compound	space group	system	theory	Voronoi spin population of the atom [electrons]
zinc-blende GaP	F-43m	Cr on Ga's site, charge 0, spin 3/2, about C3v symmetry, nucleus: P with 4 Ga at 2.35 to 2.36 Å, 5.9 Å from the atom with the most spin, mean of 3 alike	r2SCAN on HSE06 geometries	0.005